First-principles data

Formula & Symmetry & Case & Functional & Remark & Result \\
\hline
Ag₃Zn₂F₈ (010) surface & #12 & t_film = 9.6 Å & DFT-HSE06 & - & density of states N(E) averaged over approximately E_F ± 0.2 eV 0.268 states/eV per atom \\
SrAu₂In & #194 & neutral point defect V_Au, 32-atom simulation cell & r²SCAN+SOC & - & density of states N(E) averaged over approximately E_F ± 0.4 eV 0.456 states/eV per atom \\
Pb₄SnS₃Se₂ (010) surface & #8 & t_film = 4.2 Å & DFT-HSE06 & - & computed band gap 2.16 eV \\
Ga₄Al₂PAs₅ & #1 & neutral point defect Pᵢ, 24-atom cell, μ_i = μ_i(pure element) & DFT (LDA) & doubtful: it includes the strain energy of another functional's geometry & E_form 2.65 eV \\
α-cristobalite SiO2 & P41212 & Pt substituting for Si, 1 in 8 & DFT-PBEsol & doubtful: two programs disagree under PBEsol & ΔE_sub 9.67 eV \\
Ga₂TeS & - & point defect Sn_Ga (next to 1 Ga and 3 Te) in a sheet, 1/18 substitution & DFT-HSE06 & doubtful & IP 3.93 eV \\
TiCu₂ (101̄0) surface & #194 & t_film = 8.3 Å & HSE12 & doubtful: it includes the strain energy of another functional's geometry & surface energy 1.64 J/m2 \\
Ti₃MoSi₄ (110) surface & #36 & t_film = 11.7 Å & DFT-r2SCAN & - & surface energy 2.14 J/m2 \\
Fe3Co4 & - & (001) film, about 10 Å thick ({100} on the underlying cubic axes), with Ni for the outermost Co & DFT (LDA) & - & magnetic moment per atom 1.84 μB per atom \\
Ge₅Si₂C₉ & #6 & - & DFT-r2SCAN & - & density of states N(E) averaged over approximately E_F ± 0.4 eV 0.160 states/eV per atom \\
ZnC & #194 & - & rVV10 & - & density of states N(E) averaged over approximately E_F ± 0.4 eV 0.161 states/eV per atom \\
LaGe₅ & #71 & neutral point defect V_La, 24-atom supercell, Ge-rich conditions & DFT-HSE06 & doubtful: it includes the strain energy of another functional's geometry & E_form 2.99 eV \\
hexagonal Sb₂Te & #164 & point defect In_Sb (site 2 of 3), 1/24 substitution & N12 & doubtful: it includes the strain energy of another functional's geometry & ΔE_sub -0.20 eV \\
BaAg₄As₂ (001) surface & #136 & t_film = 6.4 Å & vdW-DF2 & - & work function 3.83 eV \\
Sc4RhPd3 & P4/mmm & Ni substituting for Pd (next to 6 Pd and 8 Sc), 1 in 12 & DFT-r2SCAN & - & density of states N(E) averaged over approximately E_F ± 0.4 eV 0.611 states/eV per atom \\
LaSc₅Zn₄ (101) surface & #123 & t_film = 9.8 Å & DFT-PBEsol & - & density of states N(E) averaged over approximately E_F ± 0.2 eV 1.291 states/eV per atom \\
Zr₂RhAu₆ & #12 & - & DFT-PBEsol & without LO-TO splitting & ω_max(Γ) 205 cm-1 \\
Pd₅AgSi & #123 & point defect Ni_Pd (12-fold site), 1/20 substitution & DFT-HSE06 & - & density of states N(E) averaged over approximately E_F ± 0.4 eV 0.322 states/eV per atom \\
BaPbHgO₂Br₂ & #8 & - & AM05 & - & computed widest DOS gap near the Fermi level E_F 2.759 eV; computed highest occupied to lowest unoccupied eigenvalue gap 2.759 eV \\
Sb₂Ge₂O₇ & #12 & - & revTPSS & - & hole effective mass (harmonic mean over directions) 1.262 m_0 \\
CaMg₂Cu₄ & #140 & - & DFT (LDA) & doubtful: it includes the strain energy of another functional's geometry & E_form -0.04 eV/atom \\
Pb₄Cd₂S₃Se₃ & #12 & - & DFT-PBEsol & - & G_Hill 26.05 GPa; VRH Young's modulus 68.40 GPa; Poisson's ratio (Hill) 0.313; longitudinal sound speed in the polycrystalline material 3.530 km s⁻¹; aggregate shear-wave velocity V_S 1.843 km s⁻¹ \\
WOBr₂I₂ & #12 & - & DFT-HSE06 & doubtful: it includes the strain energy of another functional's geometry & E_form -0.77 eV/atom \\
BaMg₆Sn₂ & #123 & point defect Ag_Mg (14-fold site), 1/24 substitution & DFT-r2SCAN & - & ΔE_sub -0.15 eV \\